First-principles data

When a shorted capacitor of polar (Pca21) Hf0.5Zr0.5O2 (001) between N-ended TiN(111) electrodes (8 cation planes thick, ordered alloy, rock-salt TiN strained to fit the film, abrupt single-domain model, polarization counted from cubic fluorite, with 1/2 O added and 1/2 H added for each outermost cation at its top interface, polarized toward the top interface, planes counted from the interface that the polarization points away from) is calculated with r2SCAN+rVV10 (remark: not checked against measurements; an electrode reconstructed), the plane-resolved DOS at E = EF in cation plane no. 7 is 3.9e-05 per eV per cation and the plane-resolved DOS at E = EF in cation plane no. 8 is 0.00067 per eV per cation.